Simulation summary

With DD-PBE0 on HSE06 geometries, we obtain for lanthanum incorporated on the hafnium sublattice adjacent to the hydrogen interstitial in orthorhombic hafnium(IV) oxide (HfO2) (Pca21) (charge -1, spin 1/2, about C1 symmetry, nucleus: Hf with 7 O at 2.02 to 2.26 Å, 4.28 Å from the atom with the most spin) (remark: this charge is never the stable one; the electron may be partly the host's own; the isotropic part lacks core polarization) an A_iso(¹⁷⁷Hf) of 19.1 MHz and an axial part (A∥ − A_iso)/2 of the ¹⁷⁷Hf hyperfine tensor of 1.17 MHz.